First-principles data

Cl-terminated Si(100)-(2×1) (one Cl per dimer atom), etch step (*Ge)(*Si)(*SiCl)SiCl + HCl(g) → (*Ge)(*SiCl)SiCl2 + *SiH (HCl breaking the Si-Si back bond; Ge in place of one of the site's Si neighbours), 1.18 nm² cell | HSE06-D3(BJ)//r²SCAN+rVV10 (remark: its k-points omit Γ, so the gap may be too wide) | theoretical energy gap E$_{g}$ of the thin slab with its surface states prior to the reaction 1.95 eV | pre-reaction highest occupied energy level of the slab with respect to vacuum -6.51 eV | lowest unoccupied level of the slab relative to the vacuum level before reaction -4.56 eV | theoretical band gap of the thin slab at the transition state, including surface states 1.95 eV | theoretical bandgap of the thin slab with surface states in the adsorbed-product configuration 2.04 eV
(101) face of α-cristobalite (SiO$_{2}$) bearing 4.9 single silanols (≡Si–OH) per square nanometre, reaction O-AlMe2* + NH2 → O-AlMe(CH2)* + NH3 (hydrogen abstraction by a radical; following O-H* + AlMe3 → O-AlMe2* + CH4; the grafted Al is bonded to one O and one OH of the surface), 1.63 nm² cell | HSE06-D3(BJ)//r²SCAN+rVV10 | theoretical initial band gap E$_{g}$ of the thin slab with its surface states 5.93 eV | vacuum-aligned highest occupied eigenvalue of the initial slab -7.30 eV | slab LUMO energy relative to vacuum before the reaction step -1.37 eV | theoretical thin-slab band gap including surface states at the transition state 3.09 eV | theoretical post-reaction bandgap of the thin slab with surface states included and any volatile product desorbed 3.76 eV | energy of the slab's highest occupied state with respect to vacuum after reaction and desorption of any gaseous byproduct -6.67 eV